Computed values

DFT-LDA predicts that Ba6Au3Cu9ZnAs11 in C222 has a near-Fermi-level density of states (DOS, window half-width ≈ 0.4 eV) of 0.351 states/eV per atom.
HSE12 gives Sr2Ni3 in Cmce a near-Fermi-level density of states (DOS, window half-width ≈ 0.4 eV) of 0.290 states/eV per atom.